Computed values

PET-OMat-S+D3(BJ) (machine-learned potential) predicts that rhombohedral PbHgTe2 (R3m, rhombohedral) (remark: without LO-TO splitting) has a highest optical phonon frequency at Γ of 136 cm⁻¹.

PBE+D3(BJ) gives an ultrathin sheet of 3R-tungsten(IV) sulfide (R3m, rhombohedral) (5L) a cleaving energy of 0.6 J/m².

PBE gives neutral gallium on the antimony site (Ga_Sb) in gallium(III) antimonide (GaSb) (32-atom host supercell, Ga-rich regime) (remark: doubtful) an E_form of 0.5 eV.

r2SCAN+D4 gives B12AsP (R3m) (remark: doubtful) a hole effective mass mh* harmonically averaged over directions of 0.593 m_0.

As measured, MgSe (F-43m) has a band gap of 4.05 eV (zinc blende, 300 K). GW (G0W0@PBE) predicts that zinc-blende magnesium selenide has a calculated band gap of 3.9 eV.

PET-OMat-S (machine-learned potential) gives orthorhombic NiPdSi (Amm2, orthorhombic) a highest phonon frequency at q = 0 for the cell used in the calculation of 395.6 cm⁻¹.

PBE gives the (001) face of monoclinic Co2Cu (P2/m, monoclinic) (t_film = 12.1 Å) (remark: doubtful: it includes the strain energy of another functional's geometry) a surface formation energy of 1.9 J/m².

r2SCAN+rVV10 predicts that niobium substituting for germanium (Nb_Ge) in scheelite-type hafnium germanate (1 in every 4 substituted) has a total magnetization of the cell of 1 μB and a largest atomic spin magnetic moment of 0.414 μB.

r2SCAN+rVV10 predicts that W2CrMoO12 (Cm) (remark: doubtful) has an electron band mass of 3.21 m_0.

LDA gives the (11-20) face of hexagonal MnFe3 (P-6m2, hexagonal) (t_film = 7.3 Å) (remark: doubtful: it includes the strain energy of another functional's geometry) a surface formation energy of 4.7 J/m².

PBEsol+SOC predicts that the (110) surface of WMoN (I41md) (7.5 Å film) has a calculated band gap of 0.0 eV.

MACE-MPA-0 (machine-learned potential) predicts that the (110) surface of FeCoNi2 (Pmmm) (4.0 Å film) has a surface formation energy of 1.9 J/m².

rev-vdW-DF2 gives an ultrathin sheet of rhombohedral FePTe3 (R-3, rhombohedral) (2L) (remark: doubtful) a mean nearest-neighbour (NN) spacing of 2.477 Å, a thickness t measured between outermost atomic centres of 8.815 Å and an average spacing between adjacent layers of 5.883 Å.

vdW-DF2 predicts that an ultrathin sheet of orthorhombic WMoO6 (Amm2, orthorhombic) (1 layer thick) (remark: doubtful) has a work function of 8.1 eV.

PBE+D3(BJ) gives trigonal Hf3S3TeSe2 (P31m, trigonal) a mixing enthalpy with respect to P3m1 HfSSe and P3m1 HfSTe of 5.792 meV/atom.

r2SCAN gives copper substituting for silver (Cu_Ag) in L12 AgAu3 (1 in every 8 substituted) a density of states N(E) averaged over approximately EF ± 0.4 eV of 0.270 states/eV per atom.